formula	symmetry	method	result
monoclinic Ag₄CdFe₂TiO₈	#12	r2SCAN meta-GGA	largest local moment 3.90 Bohr magnetons; μ_0M_s 0.00 T; energy by which FM order is favored over the best competing order -45.9 meV per magnetic atom
orthorhombic CoPtSi	#62	r2SCAN meta-GGA	formation energy per atom -0.47 eV atom⁻¹